Calculated properties

| Formula | Symmetry | System | Functional | Density of states within about 0.4 eV of the Fermi level [states/eV per atom] |
|---|---|---|---|---|
| Ti3MoSe4Te4 | P3m1 | - | r²SCAN | 0.425 |
| Pb2Ge5Si5 | P3m1 | neutral Ge monovacancy (V_Ge) (site 3 of 5), 36 atoms per supercell | GGA-PBEsol | 0.244 |
| Ti4H5 | P-42m | - | LDA | 0.568 |
| AgCu3As4S4 | Pm | neutral As vacancy (site 2 of 4), 24-atom cell | GGA-PBE | 0.232 |